Calculated properties

Task: estimate the hybrid DFT (HSE06) result for Be2Al2Se5 (space group P21).
Answer: calculated VBM–CBM gap 3.64 eV

Task: estimate the HSEsol result for monoclinic Ti$_3$Se$_2$S$_2$Cl$_4$ (space group P2, No. 3).
Answer: calculated VBM–CBM gap 0.82 eV

Task: estimate the hybrid DFT (HSE06) result for triclinic VNICl$_3$ (space group P$\bar{1}$, No. 2).
Answer: calculated VBM–CBM gap 2.39 eV

Q: What does DFT (r2SCAN) give for BeHfSe (space group R-3m) (no spin)?
A: The calculated VBM–CBM gap is 0.00 eV.

Task: estimate the hybrid DFT (HSE06) result for orthorhombic LiSrBi (space group Pnma, No. 62).
Answer: calculated VBM–CBM gap 1.08 eV

Task: estimate the hybrid DFT (HSE06) result for trigonal Ra$_2$SiO$_4$ (space group P3m1, No. 156).
Answer: calculated VBM–CBM gap 2.75 eV

Task: estimate the hybrid DFT (HSE06) result for orthorhombic K$_2$Zn$_3$SiAs$_4$ (space group C222, No. 21).
Answer: calculated VBM–CBM gap 0.95 eV

Task: estimate the DFT (r2SCAN) result for monoclinic Cr$_3$O$_4$(OH)$_2$ (space group Cm, No. 8).
Answer: calculated VBM–CBM gap 0.26 eV